formula & symmetry & system & method & remark & result \\
\hline
AlAs (F-43m) with Mg on 3.12% of the Al sites (6.8×10²⁰ cm⁻³) & - & periodic array of neutral dopants, at the undoped r2SCAN lattice, no spin-orbit coupling & TASK on r2SCAN geometries & not checked against measurements & dopant scattering potential for holes (rms matrix element times cell volume, between states 0.55 Å⁻¹ apart and 0.17 eV from the band edge) 61 eV Å³ \\
Ru & P63/mmc & cleavage through a sheet of Ag on Ru sites in the (0001) plane, 3.95 Ag per nm² or 1 per 4 primitive cells of the plane, neutral cell, cut between atomic planes 2.13 Å apart & r²SCAN & - & traction (at a rigid opening of 2.2 Å) 6.32 GPa \\
anatase TiO2 & I41/amd & Y on Ti's site next to Y on Ti's site, charge -1, spin 1/2, about C1 symmetry, nucleus: O with 3 Ti at 1.91 to 1.99 Å, 2.6 Å from the atom with the most spin & r2SCAN on HSE06 geometries & - & net spin on the atom (in its Voronoi cell) 0.056 electrons \\
OH-terminated SiO2(101) (α-cristobalite, single silanols, 4.9 OH nm⁻²) & - & etch step (*NH)Si(CH3)3 + H2O(g) → *NH2 + Si(CH3)3(OH)(g) (H2O breaking the last Si-N back bond), in-plane cell area of 1.63 nm² & r2SCAN+rVV10 & - & highest occupied level of the slab (before the step, relative to vacuum) -6.77 eV; lowest unoccupied level of the slab (before the step, relative to vacuum) -1.38 eV; change in the cell's outward dipole (at the transition state, from the surface before the step) 0.08 e Å \\
t-ZrO2 (P42/nmc) co-doped on the anion sublattice with 1.56% N and 1.56% H & - & σ = 0, Zr32O62NH supercell & r2SCAN+rVV10 & - & mean Bader charge of Zr 2.69 e; mean Bader charge of O -1.35 e; mean Bader charge of H -0.62 e; mean Bader charge of N -1.70 e \\
NbC & Fm-3m & interstitial Mn & r²SCAN & - & Bader charge of Mn 0.60 e; magnetic moment of Mn 1.48 μB; relaxation volume 16.8 Å³; shortest Mn-C distance 1.92 Å; shortest Mn-Nb distance 2.32 Å \\
cubic GaP & - & substitutional O on the P site adjacent to substitutional O on the P site (O(P)–O(P)), q = -2 & r²SCAN & such values missed their lab check, which had only other elements; one k-point can split like atoms by about 0.3 eV & initial-state P 2p binding-energy shift from the perfect crystal (one atom 3.5 Å from the defect's centre) -0.78 eV; initial-state Ga 2p binding-energy shift from the perfect crystal (one atom 3.9 Å from the defect's centre, the 3rd highest in value of 3 sorts there) -0.68 eV; initial-state Ga 2p binding-energy shift from the perfect crystal (one atom 3.9 Å from the defect's centre, the 2nd highest in value of 3 sorts there) -0.46 eV; initial-state Ga 2p binding-energy shift from the perfect crystal (one atom 3.9 Å from the defect's centre, the highest in value of 3 sorts there) -0.03 eV; initial-state P 2p binding-energy shift from the perfect crystal (one atom 4.0 Å from the defect's centre) -0.66 eV; initial-state Ga 2p binding-energy shift from the perfect crystal (one atom 4.0 Å from the defect's centre) -0.76 eV \\
amorphous indium gallium zinc oxide with an atomic ratio of In:Ga:Zn = 10:1:1 & - & O atom (bonded to 3 In and 1 Ga; 2.94 Å from the defect) at an O vacancy holding two H (charge 0; as two H on metals; the missing O was bonded to 3 In and 1 Ga; nearest metals Ga at 1.8 Å, In at 2.3 Å, In at 2.4 Å, In at 2.5 Å and In at 3.6 Å) & r²SCAN & not checked against measurements; a learned potential made the glass; includes a lasting rearrangement of the glass; with the core hole its sign may differ & initial-state O 1s binding-energy shift (relative to its element's mean in the defect-free film) 0.08 eV; initial-state O 1s binding-energy shift (relative to the same atom without the defect) -0.01 eV \\
cubic ordered In0.75Al0.25As & No. 215 & substitutional Pb on the Al site (Pb(Al)), alloy with ordered site occupancies, growth conditions best suited to forming the defect, μ_Pb − μ_Pb(elemental) = -0.17 eV, μ_Al − μ_Al(elemental) = -1.22 eV & r2SCAN+rVV10 with HSE06 band edges & not checked against measurements & formation energy with Fermi level at valence band top (charge +1) -0.06 eV; formation energy with Fermi level at valence band top (charge -1) 2.41 eV; formation energy with Fermi level in mid gap 0.46 eV \\
Os & P63/mmc & N trapped at a vacancy, vacancies in equilibrium, under 1 bar of N2, if no compound forms & r²SCAN & not checked against measurements & log10 of the solubility in N atoms per host atom (100 °C) -63.8; log10 of the solubility in N atoms per host atom (400 °C) -37.2; log10 of the solubility in N atoms per host atom (800 °C) -24.8 \\
amorphous Ga-Zn-O with Ga:Zn = 1:1 & - & O atom (bonded to 1 Ga and 2 Zn; to 2 Ga and 2 Zn without the defect; 3.22 Å from the defect) at an O vacancy holding two H (charge +2; as one H on metal and a hydroxyl; the missing O was bonded to 1 Ga and 2 Zn; nearest metals Ga at 1.7 Å, Zn at 2.1 Å, Zn at 2.1 Å, Zn at 2.9 Å and Zn at 3.8 Å) & LAK on r2SCAN geometries & such values missed their lab check; a learned potential made the glass & quadrupole coupling C_Q of ¹⁷O 3.81 MHz \\
m-HfO2 & - & W interstitial defect (W(i)), total spin moment of 0 μB in the +6 charge state and 1 μB in the +5 charge state & HISS & an unsure charge correction; such values missed their lab check & relaxation energy (charge +6, from the geometry of charge +5) 1.00 eV; Huang Rhys factor (charge +6, from the geometry of charge +5) 25; effective phonon energy (charge +6, along the +6/+5 configuration coordinate) 34 meV; relaxation energy (charge +5, from the geometry of charge +6) 1.05 eV; Huang Rhys factor (charge +5, from the geometry of charge +6) 25; effective phonon energy (charge +5, along the +6/+5 configuration coordinate) 35 meV \\
β-Ga2O3 & No. 12 & H interstitial defect adjacent to substitutional N on the O site (H(i)–N(O)), O sublattice position coordinated by 3 Ga atoms, mean separation 1.91 Å, total spin magnetization 1 μB (charge state +3), 0 μB (charge state +2), metastable state of the +2 defect & r²SCAN & the pair isn't bound at some charges; the host also self-traps holes; from an extrapolated curve; such barriers missed their lab check, and real ones can be far lower & classical capture barrier from the configuration-coordinate curves (hole capture at charge +2) 0.08 eV; Marcus capture barrier (hole capture at charge +2) 0.06 eV \\
the gas-phase oxidative addition CuCp + SiH2Cl2 → CuH(SiHCl2)Cp & - & - & ωB97X-D3(BJ) & - & transition-state entropy at 298 K and 1 bar (relative to the separated reactants, triplet path) -126.6 J/(mol K); zero-point contribution to the transition-state enthalpy (relative to the separated reactants, triplet path) -5.8 kJ/mol \\
amorphous In-Zn-O with In:Zn = 5:1 & - & O atom (of a hydroxyl; neighbours In at 2.14 Å (which has 5 O), In at 2.15 Å (6 O); H at 1.000 Å; 1.0 Å from the defect) at interstitial H (charge -1; as a hydroxyl; nearest metals In at 2.6 Å, In at 2.7 Å, In at 2.7 Å, In at 3.0 Å and In at 3.1 Å) & r²SCAN & such values missed their lab check; a learned potential made the glass; it may ionize in a larger cell; metals trap two of the electrons, and in HSE06 such forms are almost never as stable as charge +1; includes a lasting rearrangement of the glass & quadrupole coupling C_Q of ¹⁷O 5.49 MHz; field-gradient asymmetry η 0.48 \\
bare MgO(100) surface & - & ordered monolayer of the thiol C8H18S (R-SH → RS* + H*, R = octyl, H* on a surface anion), packing density 3.79 molecules/nm², 1 per supercell & rev-vdW-DF2 & this kind of calculation missed its lab check; protons moved, so the layer isn't quite the equation's product & monolayer thickness (from the uncoated surface's top atom to the molecules', not counting H) 9.7 Å \\
amorphous In-Ga-O with In:Ga = 1:5 & - & Ga atom (bonded to 5 O; to 6 O without the defect; 2.33 Å from the defect) at an O vacancy (charge +2; the missing O was bonded to 3 Ga; nearest metals Ga at 2.0 Å, Ga at 2.0 Å, Ga at 2.3 Å, Ga at 2.8 Å and Ga at 3.0 Å) & r²SCAN & not checked against measurements; a learned potential made the glass; without the cell's charged background, about 0.2 eV higher per unit of positive charge; with the core hole its sign may differ & initial-state Ga 1s binding-energy shift (relative to its element's mean in the defect-free film) 0.52 eV; initial-state Ga 1s binding-energy shift (relative to the same atom without the defect) 0.59 eV \\
C & Fd-3m & Ge on C's site next to a vacancy of C, charge -1, spin 1/2, about C2h symmetry, nucleus: C with 4 C at 1.54 to 1.56 Å, 2.46 Å from the atom with the most spin, mean of 4 alike & r2SCAN on HSE06 geometries & - & net spin on the atom (in its Voronoi cell) 0.013 electrons \\
a-HfO2-coated a-SiO2 & - & O atom (bonded to 3 Hf at 2.05 to 2.11 Å; 2.5 Å from the defect's centre; 2.1 Å into the amorphous HfO2 from the interface) at an O vacancy with added H (charge -1; 1.6 Å into the amorphous HfO2 from the interface) in a stack & r2SCAN ΔSCF on HSE06 geometries & atoms' shifts narrowly missed their lab check; one small model of the interface; includes a wider rearrangement of the stack; atoms move off their sites & core-level O 1s binding-energy shift (relative to the same atom without the defect) -0.56 eV \\
F diffusion away from the bulk at the Al-terminated NiAl(100) surface & - & 1.5 F atoms/nm², from the lowest-energy site at a depth of 2.15–4.3 Å to the lowest-energy site within 2.15 Å below the surface & r2SCAN+rVV10 + harmonic transition-state theory on rescaled rev-vdW-DF2 geometries and vibrations & not checked against measurements & log10 of the rate constant in s⁻¹ (200 °C) 11.3; log10 of the rate constant in s⁻¹ (300 °C) 11.6; log10 of the rate constant in s⁻¹ (400 °C) 11.8 \\
an antiparallel bilayer of Bi2Te3 with its upper layer shifted 1/6 of the cell's long diagonal from AbCaB BaCbA stacking & - & sites lettered from the bottom, anions in capitals, AbCaB CbAcB is at 1/3 & r2SCAN+rVV10 & not checked against measurements & energy relative to AbCaB CbAcB stacking 87.74 meV per unit cell; interlayer spacing between the facing atomic planes 3.651 Å; electrostatic potential step (vacuum above minus below) 6.4 mV \\
free-standing (010) slab of monoclinic (P21/c) Hf0.5Zr0.5O2 with 6 cation layers & - & alternately stacked Hf and Zr planes, 1 × (3 O removed, 2 N put in their place) per side per 27 Å² cell & r2SCAN+rVV10 & not checked against measurements & effective coordination number in cation layer 2 (counted from the face with the higher vacuum level) 6.8 \\
WSe2/In2S3 heterobilayer with polar α-In2Se3-type In2S3 & - & (2×2)/(√3×√3)R30° supercell, polar layer strained to match, polarization pointing away from WSe2 on its octahedral side & rev-vdW-DF2 & not checked against measurements; rough, as the gap is nearly or fully closed & electrostatic potential step (vacuum above minus below) -0.967 V \\
Hf-site Ga near the a-HfO2/a-InGa3Zn2O8 interface & - & 6.1 Å into the amorphous HfO2 from interface 1, at a site bonded to 7 O, Fermi level at the VBM of amorphous InGa3Zn2O8, against α-Ga and hcp Hf & HSE06 & one site in one model; a hybrid's energy for a metal is a doubtful reference; not checked against measurements & formation energy (charge 0) 7.74 eV; formation energy (charge -1) 9.17 eV \\